DFT results

LaZn2In (Pmma), Cd substituting for In, 1 in 8 by DFT (r2SCAN) -> near-Fermi-level density of states (DOS, window half-width ≈ 0.4 eV) 0.411 states/eV per atom
Ti3W4 (R-3m) by DFT (r2SCAN) -> a-axis lattice constant 4.498 Å, unit-cell parameter c 19.21 Å, crystallographic density D_x 13.01 g/cm^3, mean nearest-neighbour (NN) spacing 2.718 Å, shortest interatomic distance d_min 2.682 Å
Pt3PdSe8 (R-3m), atomically thin sheet, 2L by r²SCAN+D3(BJ) -> cleavage energy 0.41 J/m2
Sb2Se2Te (R-3m), S substituting for Se (SSe), 1/14 substitution by r²SCAN+D3(BJ) -> a-axis lattice constant 4.107 Å, unit-cell parameter c 29.46 Å, average bond length at the dopant site (3 nearest neighbors) 2.679 Å, relative variation of the volume per atom -0.418 %
Ga4SiGeTe2 (I-4) by TASK -> harmonic average of the effective mass of holes over crystal directions 0.171 m_e
La2Pt2GaGe5 (Amm2) by MS0 -> near-Fermi-level density of states (DOS, window half-width ≈ 0.4 eV) 0.310 states/eV per atom
Ga8TeSe6S (P3m1), neutral Ga vacancy defect (VGa) (site 3 of 8), 48-atom simulation cell, with respect to the elemental phases by HSE06+D3(BJ) (remark: doubtful: it includes the strain energy of another functional's geometry) -> formation enthalpy 1.79 eV
Zr4InC2Se (P-6m2), neutral C vacancy, 32-atom cell by DFT (r2SCAN) -> near-Fermi-level density of states (DOS, window half-width ≈ 0.4 eV) 0.356 states/eV per atom
Mg2ZnO3 (Ama2), (010) surface, 11.9 Å film by DFT-PBEsol -> ionization potential 5.68 eV
YAuGe (Cmcm) by BEEF-vdW -> near-Fermi-level density of states (DOS, window half-width ≈ 0.4 eV) 0.446 states/eV per atom
Ti2NbSb (P4/mmm), (110) surface, 7.3 Å film by hybrid DFT (HSE06) -> calculated energy gap 0.00 eV
Sn2ZnO3 (Pmn21), atomically thin sheet, 1 monolayer by r²SCAN+D3(BJ) -> electron affinity χ 2.98 eV
ScZr4N5, slab model of the (110) surface, approximately 10 Å thick, {210} in cubic notation, with phosphorus replacing the outermost nitrogen by DFT-PBEsol -> mean nearest-neighbour (NN) spacing 2.197 Å, vertical distance between the top and bottom atoms 10.53 Å, nearest-neighbor distance between a substituted site and the rest of the film 2.415 Å
HfZrSe2Te2 (Pm) by r²SCAN+D3(BJ) -> near-Fermi-level density of states (DOS, window half-width ≈ 0.4 eV) 0.157 states/eV per atom
Ta4Nb4CN3 (P3m1), neutral C interstitial (C_i), 48-atom supercell by hybrid DFT (HSE06) -> near-Fermi-level density of states (DOS, window half-width ≈ 0.4 eV) 0.354 states/eV per atom
Pt3PdNi2Si6 (Pmm2) by DFT-PBEsol -> ΔE_f -0.58 eV/atom